At the hybrid DFT (HSE06) level, AuTeI (P2₁/c) shows a calculated least direct gap of 1.47 eV. Experiment gives AuTeI (P21/c) an optical gap of 0.9 eV (approximate value, spectral reflectance).
According to hybrid DFT (HSE06), β-stannous fluoride has a calculated least direct gap of 4.87 eV.